DFT results

| crystal | case | method | remark | energy relative to 0.5 perovskite SrTiO3 + 0.5 perovskite LaAlO3 [meV per formula unit] |
|---|---|---|---|---|
| a (001) superlattice of perovskite SrTiO3 and LaAlO3 | 2 and 2 cation planes in turn, stress-free | HSE06 on r2SCAN+rVV10 geometries | not checked against measurements | 45.4 |